Simulation summary

formula	case	theory	mean density of states in a window of roughly ±0.2 eV centred on EF [states/eV per atom]	average electron speed at the Fermi level [10⁵ m/s]
B2 TiNi	under 9 GPa pressure	PBEsol	1.299	3.630